compound, symmetry, functional, bulk modulus [GPa]
AlHfS, P4/nmm, PET-OMAD-S (machine-learned potential), 123
RhScH₆, R3̄m, PET-OMAD-S (machine-learned potential), 87
Mg₅SrSb₄, P3̄m1, GGA-PBEsol, 43
Hf3Ta3Sn2, R32, PET-OMat-S (machine-learned potential), 118
ordered ZnSe₀.₅Te₀.₅, P3m1, Stillinger-Weber (force field), 72
Ga₂Pt₂ScLa, P3̄m1, PET-MAD-S 1.6 (machine-learned potential), 94
GaMg₂AgSe₄, I4̄2m, GGA-PBEsol, 53
ordered Ba₀.₅Sr₀.₅ScS₃, Cm, GGA-PBEsol, 37
Pd₂W, Immm, GGA-PBEsol, 272
PtK₂S₂, Cmc2₁, GGA-PBEsol, 38
WMo₅Nb₆, Imm2, GGA-PBEsol, 235
Hf2Ti4CN5, P3m1, PET-MAD-S 1.6 (machine-learned potential), 243
V3Cr7W2, Immm, GGA-PBEsol, 267
Co₄AgTi, F4̄3m, MACE-MPA-0 (machine-learned potential), 176
Zr2Cu2GeSiP2, P-4m2, GGA-PBEsol, 149
ordered Hf₀.₅Zr₀.₅B₂, Immm, MACE-MPA-0 (machine-learned potential), 249
Rb₃Cs₃Cl₂Br₄, C2, HSE12, 12
chalcopyrite SnMgSb₂, -, r²SCAN, 41
InAsO₂, R3̄m, SevenNet-l3i5 (machine-learned potential), 163
ordered Hf₀.₅Zr₀.₅GeO₄, I4̄, GGA-PBEsol, 227
Au5SiP, P4/mmm, PET-OMat-S (machine-learned potential), 115
CuIr₂Sc₃, Cmmm, MACE-MPA-0 (machine-learned potential), 138
Pd₅MnP, P4/mmm, GGA-PBEsol, 188
Al₃BSb₂As₂, Amm2, SevenNet-0 (machine-learned potential), 72